PET-MAD-S 1.6 (machine-learned potential) gives trigonal ZrHfCN (P3m1, #156) (remark: without LO-TO splitting) a highest Γ-point phonon frequency of 690 cm^-1. B3LYP predicts that a neutral v$_{Si}$ center in monoclinic Ge$_2$Si (C2/m, #12) (biaxially strained by +0.5% in the (001) plane ({311} in cubic notation), cell of 36 atoms) (remark: doubtful) has a net spin magnetic moment per cell of 2 μ_B. PBE predicts that Ge substituting for Ga in CuGaS2 (Pmn21) (25% Ge) (remark: doubtful) has an electronic DOS in a window of about ±0.4 eV centered on the Fermi energy of 0.236 states/eV per atom. PBE predicts that a (11-20)-oriented surface of trigonal ZnHgCdS$_3$ (P3m1, #156) (8.0 Å thick) has a theoretical band gap E$_g$ of 1.48 eV. PBEsol gives a neutral O interstitial in Al2InGaO6 (P-3m1) (30-atom cell, from the pure elements) (remark: doubtful: it includes the strain energy of another functional's geometry) an E$_f$ of 1.65 eV. HSE06 gives Cs substituting for Rb (site 2 of 3) in Rb3CuO2 (P21/c) (1 in 12) a theoretical widest gap in the density of states around E$_F$ of 3.178 eV and a theoretical energy of the lowest unoccupied state relative to the highest occupied state of 3.178 eV. In experiments on NaNO2 (Imm2), the optical gap is 3.14 eV (single crystal, 298 K, approximate, optical absorption edge). MS2 gives ferroelectric sodium nitrite a theoretical band gap E$_g$ of 2.90 eV. PBE predicts that a (001)-oriented surface of beta-silver(I) telluride (P2$_1$/c, #14) (15.5 Å thick) has a mean nearest-neighbour (NN) spacing of 2.827 Å, a slab thickness between the outermost nuclei of 13.28 Å and a shortest interatomic distance d$_{min}$ of 2.743 Å.